Computed values

MnPt₂ (space group I4₁/amd) was studied in r2SCAN meta-GGA, where its bulk modulus equals 206 GPa.
Mg₃ZrCd₄ (space group P4/mmm) was studied in r2SCAN+rVV10, where its bulk modulus equals 65 GPa.
1T-PtSe₂ was studied in r2SCAN+rVV10, where its bulk modulus equals 45 GPa.
CaB₂C₆ (space group Cmmm) was studied in r2SCAN meta-GGA, where its bulk modulus equals 138 GPa.
Within DFT (PBEsol), V₂InC (space group P6₃/mmc) is found to have a bulk modulus of 171 GPa.
Within r2SCAN+U, Li2TiVO5 (space group P4/nmm) is found to have a bulk modulus of 97 GPa.
β-Nb₂C was studied in r2SCAN meta-GGA, where its bulk modulus equals 251 GPa.
Within r2SCAN meta-GGA, Sr₂MgGe₂O₇ (space group P4̄2₁m) is found to have a bulk modulus of 84 GPa.
Within r2SCAN+D4, Tm₃N₂ (space group R3̄m) is found to have a bulk modulus of 117 GPa.
Within r2SCAN meta-GGA, Ir₃Ga₅ (space group P4̄n2) is found to have a bulk modulus of 182 GPa.
Ni5Cu3 (space group R-3m) was studied in r2SCAN meta-GGA, where its bulk modulus equals 200 GPa.
CaAg₆Al₂ (space group P4/mmm) was studied in r2SCAN meta-GGA, where its bulk modulus equals 78 GPa.
Within r2SCAN+U, ZnSc₁₁W₁₂O₄₈ (space group P1) is found to have a bulk modulus of 210 GPa.
Within r2SCAN meta-GGA, Ti₄TaIr (space group C2/m) is found to have a bulk modulus of 163 GPa.
Within r2SCAN meta-GGA, IrCu₃ (space group Pm3̄m) is found to have a bulk modulus of 212 GPa.
BaY₂NiO₅ (space group Immm) was studied in r2SCAN meta-GGA, where its bulk modulus equals 146 GPa.